Li6ZnO4 (space group P4_2/nmc, No. 137) by HSE06 hybrid DFT → theoretical VBM–CBM gap 5.5 eV
NaCuSe2 (space group P2_1/c, No. 14) by r2SCAN+rVV10 → net magnetization 0.0 μB/atom
Y2IrO6 (space group P21/c) by HSE06 hybrid DFT → theoretical direct band gap 1.85 eV, theoretical Eg (with SOC) 1.74 eV
α-nickel molybdate(110) surface by r2SCAN+U → surface energy γ 0.5 J/m²
chalcopyrite MgSnP2 by ensemble Monte Carlo (on r2SCAN's valleys corrected by HSE06) → electron drift velocity reduction from E_peak to 2E_peak 29 %, peak electron drift velocity 1.40 10⁷ cm/s, field E at which electron vd reaches 90% of v_max 15 kV/cm, electron drift mobility in the field direction from Monte Carlo simulation 1400 cm² V⁻¹ s⁻¹, field E_peak of maximum electron drift velocity 22 kV/cm, mean electron energy ⟨E⟩ (F = 100 kV/cm) 0.323 eV
CsPN2 (space group C2/c, No. 15) by HSE06 hybrid DFT → theoretical VBM–CBM gap 4.7 eV
MnAl3 (space group I4/mmm) by r2SCAN, with independent particles → thin-film extinction coefficient (k) at λ = 365 nm 3.38, film refractive index at 365 nm 2.70
MgZn4Se5 (space group I-4, No. 82) by r2SCAN meta-GGA → calculated density 4.83 g/cm^3, energy above the convex hull of competing phases 9 meV/atom, energy of cohesion 2.99 eV atom⁻¹
Rh2FeAl(331) surface (space group Fm-3m, No. 225) by r2SCAN meta-GGA → surface energy γ 2.3 J/m²
Pd13B2 (space group P-1, No. 2) by r2SCAN meta-GGA → second-largest principal plasma energy ħω_p as a fraction of the largest 0.97, flat-surface absorptance averaged over the solar spectrum 33 %, visible light transmission (VLT) at 10 nm film thickness 27 %, localised surface plasmon Q factor (−ε1/ε2) for 633 nm light 0.50, reflectance (633 nm) 63 %, polarization contrast in reflectance at 633 nm 4 points
Zr4GaC3 (space group P6_3/mmc, No. 194) by r2SCAN meta-GGA → rms Fermi velocity 5.67 10⁵ m/s, unscreened plasma frequency along a 3.73 eV, plasma frequency ωp along b 3.73 eV, plasma frequency along the c axis 1.17 eV
BaSrMgAs2 (space group Cmc2_1, No. 36), temperature: 300, mass of: Sr, mass: 40.1 by Boltzmann equation in r2SCAN+rVV10, with Sr's mass set to 40.1 → κl,avg (300 K, BTE, r2SCAN, mass of one element modified) 2.54 W m-1 K-1, lattice thermal conductivity along the most conductive direction at 300 K (BTE, r2SCAN, atomic mass of one element changed) 3.41 W m-1 K-1, lowest directional κL at 300 K (r2SCAN, phonon BTE, mass of one element altered) 1.80 W m-1 K-1, κL,max/κL,min at 300 K (r²SCAN, BTE, mass of one element modified) 1.90, κ_lat (avg., isotopically pure, 300 K, r2SCAN-BTE, mass of one element modified) 2.56 W m-1 K-1, mean relative phonon linewidth at 300 K (BTE, r2SCAN, one element's mass changed) 1.44 %